1. titanium indium boride (Ti4In3B2) (#6): DFT (r2SCAN) volume 15.9 Å³/atom
2. Pb3Mg2O8 (C2/m): HSEsol volume 13.2 Å³/atom
3. indium gallium sulfide (InGaS3) (#9): r2SCAN+rVV10 volume 23.9 Å³/atom
4. Li2Mn2F7 (P-1): r2SCAN+U volume 12.6 Å³/atom
5. FeV(BO3)2 (#148): r2SCAN+U volume 9.0 Å³/atom
6. magnesium vanadium oxide (MgV2O3) (#12): hybrid DFT (HSE06) volume 9.7 Å³/atom
7. palladium indium silicide (Pd3InSi4) (#189): DFT (r2SCAN) volume 17.4 Å³/atom
8. TbZrVO6 (P-1): DFT (r2SCAN) volume 13.0 Å³/atom
9. Hf9Zr5Ge2O32 (P-42m): DFT (r2SCAN) volume 11.0 Å³/atom
10. TiGe2N4 (#164): r2SCAN+rVV10 volume 11.2 Å³/atom
11. iron indium hafnium oxide (FeInHf2O6) (#29): r2SCAN+U volume 12.7 Å³/atom
12. ZrAs2O5 (#14): r2SCAN+rVV10 volume 14.3 Å³/atom
13. tantalum niobium selenide (TaNb2Se5) (#160): r2SCAN+rVV10 volume 21.3 Å³/atom
14. NiSiN2 (#131): DFT (r2SCAN) volume 9.4 Å³/atom
15. Sr5GeP2 (#194): DFT (r2SCAN) volume 34.2 Å³/atom
16. Cs2V2Te2S (#65): r2SCAN+rVV10 volume 30.8 Å³/atom